Relaxed structures from a DFT study of Fe on B's site at the As core of the 90° Shockley partial in BAs (F-43m)

They can include metastable forms and reference structures, such as a clean host or a free molecule. Learned potentials proposed many of the starting structures, and made any amorphous part.

The defect in the dipole's cell (As288B287Fe, charge -1, net moment 2 μB), relaxed in r2SCAN:
576
Lattice="16.5858 -16.6472 0.0114 18.557 16.6472 -0.0169 0 0 13.5337" pbc="T T T"
As 17.328 -14.205 0.032
B 19.24 -13.499 0.028
As 13.29 -11.43 0.016
As 19.149 -11.429 0.018
B 15.241 -10.733 0.018
B 21.065 -10.715 0.011
As 9.285 -8.668 0.008
As 15.204 -8.65 0.014
As 21.03 -8.665 0.008
B 17.16 -7.966 0.013
As 17.175 -5.89 0.014
B 24.903 -5.335 0.005
B 7.256 -5.167 0.008
B 13.264 -5.169 0.009
B 19.135 -5.209 0.011
As 24.905 -3.32 0.002
As 30.596 -3.177 0.02
As 7.188 -3.075 0.004
As 13.342 -3.082 0.01
As 19.214 -3.134 0.016
B 21.177 -2.46 0.013
B 3.21 -2.429 0.029
B 15.355 -2.413 0.012
As 21.366 -0.383 0.031
As 32.278 -0.361 0.039
As 15.578 -0.337 0.025
B 23.346 0.255 0.04
B 17.563 0.35 0.013
As 23.761 2.331 0.005
As 17.802 2.424 0.012
As 29.988 2.408 0.018
As 6.491 2.487 0.008
As 12.069 2.553 0.022
B 19.794 3.113 0.012
B 31.935 3.135 0.009
B 14.005 3.179 0.009
As 14.081 5.23 0.005
As 19.898 5.19 0.008
B 16.023 5.907 0.005
B 21.883 5.869 0.008
B 27.853 5.86 -0.006
As 16.051 7.97 0.004
As 21.91 7.958 0.005
B 12.186 8.648 0.001
B 17.994 8.663 0.003
B 23.878 8.654 0.002
As 12.166 10.694 0.004
As 17.97 10.737 0.004
As 23.858 10.753 0.001
B 14.083 11.406 0.002
B 19.91 11.433 0.004
As 19.829 13.511 0.009
B 15.91 14.196 0.01
As 2.99 -0.337 0.076
B 30.283 0.32 0.067
B 0.996 0.355 0.053
B 6.742 0.392 0.081
B 11.607 0.57 0.296
B 9.953 0.564 0.992
As 9.329 2.541 1.527
B 10.28 -5.12 1.65
As 10.304 -3.001 1.591
B 7.363 5.959 1.643
As 14.403 -14.207 1.717
B 16.332 -13.5 1.719
As 16.235 -11.427 1.711
As 22.038 -11.402 1.694
B 12.281 -10.738 1.707
B 18.17 -10.735 1.709
As 18.132 -8.664 1.705
As 23.927 -8.658 1.676
As 12.251 -8.643 1.698
B 8.293 -7.959 1.704
B 14.22 -7.952 1.707
B 20.071 -7.974 1.701
B 25.873 -8.013 1.691
As 25.861 -5.987 1.695
As 14.233 -5.863 1.708
As 20.083 -5.912 1.702
As 8.29 -5.834 1.694
B 27.768 -5.262 1.699
B 16.212 -5.189 1.708
B 22.028 -5.247 1.695
As 22.088 -3.187 1.7
As 27.721 -3.198 1.701
As 4.239 -3.102 1.72
As 16.292 -3.11 1.713
B 24.034 -2.563 1.7
B 29.618 -2.487 1.704
B 6.197 -2.365 1.731
B 12.386 -2.351 1.685
B 18.276 -2.428 1.709
As 24.269 -0.507 1.702
As 18.461 -0.352 1.718
As 29.251 -0.439 1.705
Fe 26.682 0.109 1.7
B 20.442 0.333 1.709
B 14.697 0.366 1.73
B 33.221 0.353 1.709
As 14.906 2.442 1.703
As 20.747 2.403 1.702
As 26.913 2.444 1.695
As 3.639 2.453 1.713
B 16.869 3.127 1.704
B 22.795 3.063 1.7
B 28.932 3.102 1.697
B 5.518 3.19 1.691
B 11.181 3.303 1.683
As 16.97 5.201 1.697
As 22.869 5.157 1.696
As 28.873 5.189 1.692
As 11.206 5.308 1.688
B 24.872 5.825 1.694
B 13.144 5.938 1.691
B 18.933 5.891 1.698
As 13.155 7.978 1.69
As 18.967 7.969 1.695
As 24.883 7.951 1.691
B 15.086 8.666 1.693
B 20.927 8.661 1.695
As 15.059 10.727 1.692
As 20.907 10.747 1.696
B 16.984 11.428 1.693
B 22.862 11.457 1.694
As 16.9 13.499 1.694
B 18.818 14.203 1.696
As 18.606 16.296 1.706
As 12.732 -0.279 1.769
B 3.964 0.374 1.778
As 6.03 -0.267 1.872
As 9.849 -0.234 3.029
B 8.352 3.272 3.25
B 9.402 -2.297 3.292
B 30.286 0.319 3.343
As 8.331 5.295 3.313
As 17.327 -14.204 3.411
B 19.24 -13.495 3.411
As 13.29 -11.432 3.399
As 19.148 -11.429 3.401
B 15.241 -10.735 3.402
B 21.069 -10.728 3.393
As 9.283 -8.668 3.397
As 15.205 -8.653 3.398
As 21.032 -8.673 3.391
B 17.16 -7.968 3.397
B 22.964 -7.994 3.376
B 11.254 -7.941 3.386
As 22.961 -5.957 3.386
As 17.177 -5.892 3.396
As 11.258 -5.825 3.37
B 24.903 -5.338 3.387
B 13.252 -5.154 3.4
B 19.136 -5.208 3.394
B 7.308 -5.108 3.396
As 24.904 -3.323 3.397
As 30.598 -3.176 3.387
As 13.309 -3.058 3.41
As 19.217 -3.135 3.395
As 7.295 -2.971 3.393
B 21.179 -2.46 3.39
B 3.191 -2.433 3.404
B 15.337 -2.405 3.41
As 21.368 -0.383 3.38
As 32.282 -0.36 3.379
As 2.963 -0.34 3.423
As 15.549 -0.331 3.45
B 23.346 0.254 3.365
B 0.983 0.355 3.406
B 11.792 0.396 3.445
B 17.55 0.352 3.426
As 23.761 2.33 3.393
As 17.802 2.426 3.398
As 29.988 2.407 3.379
As 12.032 2.483 3.372
As 6.469 2.554 3.396
B 25.874 3.002 3.412
B 13.982 3.142 3.391
B 19.796 3.115 3.392
B 31.936 3.134 3.388
As 25.859 5.129 3.408
As 14.068 5.21 3.382
As 19.901 5.194 3.388
B 16.016 5.894 3.387
B 21.888 5.874 3.384
B 27.853 5.859 3.388
B 10.253 5.964 3.372
As 10.25 7.988 3.379
As 16.046 7.963 3.383
As 21.918 7.969 3.383
B 12.187 8.654 3.374
B 17.989 8.658 3.386
B 23.893 8.673 3.381
As 12.168 10.697 3.373
As 17.965 10.733 3.384
As 23.886 10.786 3.38
B 14.084 11.408 3.382
B 19.903 11.429 3.385
As 19.819 13.506 3.385
B 15.913 14.196 3.378
B 26.794 -2.618 3.485
B 6.924 0.559 3.695
As 26.48 -0.626 3.831
B 8.569 0.554 4.404
As 9.193 2.52 4.929
As 10.29 -3 5.043
As 24.232 -0.58 4.986
B 7.37 5.947 5.03
As 14.395 -14.213 5.101
B 16.327 -13.506 5.103
As 16.233 -11.431 5.096
As 22.036 -11.394 5.092
B 12.285 -10.742 5.09
B 18.169 -10.737 5.094
As 18.13 -8.666 5.09
As 23.933 -8.661 5.063
As 12.253 -8.647 5.08
B 8.29 -7.959 5.088
B 14.221 -7.955 5.088
B 20.069 -7.978 5.084
B 25.872 -7.999 5.081
As 25.869 -5.971 5.087
As 14.237 -5.868 5.086
As 20.08 -5.918 5.086
As 8.289 -5.838 5.085
B 22.02 -5.253 5.079
B 27.808 -5.325 5.095
B 16.217 -5.192 5.088
B 10.273 -5.12 5.067
As 27.792 -3.302 5.111
As 22.069 -3.203 5.084
As 4.218 -3.12 5.086
As 16.304 -3.114 5.091
B 23.999 -2.597 5.077
B 29.646 -2.497 5.084
B 6.155 -2.368 5.083
B 18.291 -2.427 5.089
B 12.337 -2.345 5.123
As 18.501 -0.352 5.097
As 29.49 -0.394 5.072
B 20.484 0.338 5.082
B 33.216 0.346 5.082
B 3.843 0.37 5.127
As 26.999 2.343 5.111
As 14.891 2.442 5.093
As 20.75 2.41 5.079
As 3.635 2.459 5.093
B 16.865 3.123 5.088
B 22.779 3.078 5.067
B 28.963 3.093 5.089
B 5.522 3.21 5.093
B 11.132 3.175 5.059
As 11.179 5.235 5.059
As 16.968 5.199 5.081
As 22.862 5.17 5.074
As 28.883 5.181 5.078
B 13.124 5.902 5.069
B 18.934 5.886 5.08
B 24.856 5.862 5.078
As 13.145 7.955 5.065
As 18.966 7.965 5.077
As 24.875 7.968 5.075
B 15.081 8.649 5.071
B 20.925 8.654 5.076
As 15.06 10.711 5.067
As 20.902 10.739 5.075
B 16.983 11.425 5.074
B 22.854 11.444 5.072
As 16.904 13.5 5.072
B 18.824 14.203 5.078
As 18.622 16.297 5.085
As 5.795 -0.286 5.175
As 12.5 -0.256 5.246
B 27.539 0.3 5.231
B 14.581 0.373 5.154
As 8.672 -0.265 6.409
B 9.135 -2.327 6.668
B 23.453 0.289 6.741
As 23.761 2.359 6.742
B 25.835 3.022 6.748
B 8.347 3.252 6.661
As 8.322 5.279 6.716
B 10.251 5.941 6.749
As 17.331 -14.204 6.797
B 19.242 -13.497 6.795
As 13.287 -11.441 6.785
As 19.153 -11.426 6.786
B 15.239 -10.736 6.788
B 21.069 -10.709 6.779
As 9.283 -8.674 6.78
As 15.203 -8.653 6.782
As 21.037 -8.656 6.776
B 11.256 -7.957 6.768
B 17.16 -7.965 6.782
B 22.972 -7.975 6.759
As 17.178 -5.888 6.782
As 22.979 -5.93 6.767
As 11.271 -5.849 6.751
B 24.921 -5.282 6.777
B 7.255 -5.166 6.776
B 13.263 -5.17 6.777
B 19.14 -5.203 6.779
As 24.953 -3.239 6.777
As 30.628 -3.203 6.765
As 7.186 -3.074 6.771
As 13.343 -3.083 6.779
As 19.223 -3.128 6.784
B 26.883 -2.611 6.797
B 21.191 -2.452 6.776
B 3.209 -2.429 6.793
B 15.357 -2.412 6.782
As 21.429 -0.378 6.751
As 32.322 -0.369 6.79
As 2.989 -0.337 6.839
As 15.587 -0.337 6.798
B 30.358 0.297 6.788
B 0.995 0.354 6.813
B 6.74 0.392 6.848
B 17.581 0.35 6.787
As 17.808 2.424 6.78
As 29.995 2.373 6.785
As 6.49 2.486 6.775
As 12.069 2.553 6.789
B 19.803 3.11 6.777
B 31.936 3.126 6.783
B 14.005 3.179 6.775
As 25.853 5.137 6.755
As 14.081 5.231 6.768
As 19.9 5.189 6.774
B 27.845 5.849 6.765
B 16.024 5.908 6.77
B 21.884 5.865 6.772
As 10.251 7.972 6.754
As 16.051 7.971 6.767
As 21.909 7.957 6.77
B 12.196 8.62 6.762
B 17.994 8.663 6.768
B 23.876 8.658 6.769
As 12.187 10.651 6.763
As 17.97 10.736 6.767
As 23.856 10.755 6.767
B 14.097 11.385 6.758
B 19.91 11.433 6.768
As 19.829 13.51 6.771
B 15.932 14.186 6.767
As 27.157 -0.602 6.956
B 11.607 0.569 7.063
B 9.952 0.563 7.759
As 9.328 2.539 8.294
As 23.93 -8.656 8.443
B 10.279 -5.119 8.416
As 10.303 -3.001 8.358
B 7.363 5.961 8.409
As 14.413 -14.213 8.484
B 16.337 -13.5 8.486
As 16.238 -11.426 8.478
As 22.039 -11.401 8.461
B 12.259 -10.779 8.474
B 18.174 -10.731 8.476
As 12.237 -8.667 8.465
As 18.137 -8.658 8.472
B 8.292 -7.957 8.47
B 14.211 -7.965 8.474
B 20.078 -7.963 8.468
B 25.87 -8.01 8.458
As 25.868 -5.98 8.462
As 14.229 -5.87 8.474
As 20.096 -5.898 8.469
As 8.289 -5.833 8.461
B 27.808 -5.358 8.467
B 16.211 -5.192 8.475
B 22.045 -5.219 8.462
As 27.808 -3.348 8.467
As 22.118 -3.151 8.466
As 4.236 -3.101 8.487
As 16.296 -3.11 8.48
B 29.689 -2.575 8.47
B 24.072 -2.494 8.466
B 6.194 -2.364 8.498
B 12.386 -2.35 8.452
B 18.286 -2.427 8.476
As 29.438 -0.541 8.472
As 18.507 -0.353 8.484
As 24.279 -0.418 8.468
As 12.733 -0.279 8.535
B 20.526 0.334 8.475
B 26.204 0.28 8.466
B 33.241 0.347 8.476
B 3.959 0.374 8.545
B 14.699 0.367 8.496
As 26.748 2.312 8.464
As 14.908 2.445 8.469
As 20.765 2.406 8.469
As 3.639 2.453 8.48
B 28.881 2.974 8.464
B 16.872 3.128 8.471
B 22.802 3.062 8.466
B 5.518 3.191 8.458
B 11.181 3.301 8.45
As 28.834 5.118 8.459
As 16.97 5.202 8.464
As 22.87 5.159 8.463
As 11.208 5.305 8.455
B 24.866 5.841 8.461
B 13.147 5.929 8.458
B 18.934 5.89 8.465
As 13.163 7.964 8.457
As 18.966 7.969 8.462
As 24.878 7.96 8.457
B 15.09 8.66 8.46
B 20.926 8.66 8.462
As 15.068 10.718 8.459
As 20.905 10.746 8.463
B 16.99 11.423 8.46
B 22.859 11.458 8.461
As 16.91 13.493 8.461
B 18.824 14.201 8.463
As 18.618 16.294 8.473
As 6.027 -0.267 8.639
As 9.848 -0.234 9.795
As 27.163 -0.6 9.973
B 8.351 3.271 10.016
B 22.973 -7.977 10.14
As 11.257 -5.828 10.135
B 24.921 -5.283 10.15
B 26.883 -2.609 10.138
B 9.401 -2.296 10.059
As 29.995 2.372 10.146
As 12.032 2.483 10.139
B 31.937 3.124 10.147
As 8.331 5.293 10.079
B 10.253 5.961 10.138
As 10.252 7.984 10.143
B 12.198 8.626 10.149
B 23.891 8.677 10.148
As 12.189 10.655 10.149
As 23.884 10.788 10.148
As 17.33 -14.203 10.18
B 19.242 -13.493 10.178
As 13.288 -11.443 10.164
As 19.152 -11.425 10.167
B 15.239 -10.738 10.166
B 21.073 -10.721 10.159
As 9.282 -8.674 10.158
As 15.204 -8.656 10.163
As 21.039 -8.663 10.157
B 17.161 -7.967 10.162
B 11.251 -7.946 10.151
As 17.18 -5.89 10.162
As 22.98 -5.931 10.15
B 13.251 -5.155 10.166
B 19.141 -5.203 10.16
B 7.306 -5.106 10.163
As 24.953 -3.239 10.155
As 30.63 -3.202 10.176
As 13.31 -3.059 10.175
As 19.227 -3.128 10.161
As 7.294 -2.97 10.16
B 21.194 -2.451 10.161
B 3.19 -2.433 10.174
B 15.339 -2.405 10.175
As 21.432 -0.378 10.192
As 32.326 -0.368 10.161
As 2.962 -0.34 10.194
As 15.558 -0.33 10.211
B 23.455 0.29 10.197
B 30.362 0.296 10.156
B 0.981 0.355 10.181
B 11.791 0.397 10.211
B 17.568 0.353 10.185
As 17.808 2.426 10.164
As 23.762 2.36 10.19
As 6.469 2.553 10.163
B 25.835 3.022 10.179
B 13.982 3.143 10.159
B 19.804 3.111 10.161
As 25.853 5.137 10.165
As 14.069 5.21 10.153
As 19.902 5.192 10.155
B 27.846 5.849 10.151
B 16.016 5.895 10.156
B 21.889 5.871 10.155
As 16.046 7.964 10.154
As 21.918 7.968 10.151
B 17.989 8.658 10.155
As 17.965 10.732 10.155
B 14.099 11.388 10.159
B 19.903 11.429 10.154
As 19.818 13.506 10.156
B 15.934 14.187 10.155
B 6.922 0.559 10.462
B 8.568 0.554 11.17
B 27.541 0.3 11.702
As 9.192 2.52 11.695
As 23.933 -8.66 11.826
As 12.253 -8.647 11.844
B 20.069 -7.978 11.849
B 25.872 -7.998 11.839
As 25.869 -5.971 11.841
As 8.289 -5.838 11.849
B 22.02 -5.252 11.844
B 27.808 -5.324 11.839
B 10.273 -5.12 11.832
As 27.792 -3.3 11.825
As 22.069 -3.203 11.849
As 10.291 -3 11.808
As 26.999 2.344 11.817
B 28.964 3.093 11.838
B 11.131 3.175 11.826
As 11.179 5.235 11.826
As 16.968 5.199 11.848
As 28.884 5.181 11.838
B 7.37 5.948 11.794
B 13.124 5.902 11.844
B 18.934 5.886 11.848
B 24.856 5.863 11.842
As 13.145 7.954 11.845
As 18.966 7.965 11.845
As 24.875 7.969 11.84
B 15.081 8.649 11.848
B 20.925 8.654 11.845
As 20.902 10.739 11.843
B 16.983 11.425 11.849
B 22.854 11.444 11.841
As 14.396 -14.213 11.869
B 16.328 -13.506 11.869
As 16.233 -11.431 11.861
As 22.036 -11.393 11.858
B 12.285 -10.742 11.852
B 18.169 -10.737 11.859
As 18.13 -8.666 11.855
B 8.29 -7.959 11.85
B 14.221 -7.955 11.852
As 14.237 -5.867 11.851
As 20.08 -5.917 11.85
B 16.217 -5.192 11.853
As 4.218 -3.12 11.855
As 16.305 -3.114 11.856
B 23.999 -2.596 11.857
B 29.647 -2.496 11.855
B 6.155 -2.368 11.851
B 18.291 -2.427 11.854
B 12.337 -2.345 11.888
As 18.501 -0.351 11.863
As 29.491 -0.394 11.869
As 5.796 -0.286 11.943
B 20.485 0.338 11.863
B 33.216 0.346 11.876
B 3.843 0.37 11.896
B 14.58 0.373 11.915
As 14.891 2.442 11.859
As 20.75 2.41 11.858
As 3.635 2.459 11.86
B 16.865 3.123 11.853
B 22.779 3.079 11.865
B 5.522 3.21 11.859
As 22.862 5.17 11.851
As 15.06 10.711 11.851
As 16.904 13.5 11.854
B 18.825 14.203 11.854
As 18.622 16.297 11.868
As 24.231 -0.579 11.951
As 12.5 -0.256 12.009
As 26.48 -0.622 13.1
As 8.674 -0.264 13.175
B 9.136 -2.328 13.434
B 8.348 3.253 13.428
B 11.259 -7.952 13.533
B 22.963 -7.991 13.523
As 22.962 -5.954 13.532
As 11.272 -5.846 13.516
B 26.794 -2.614 13.451
B 25.874 3.004 13.516
As 25.859 5.132 13.512
As 8.322 5.281 13.482
B 10.251 5.945 13.514
As 10.249 7.977 13.518
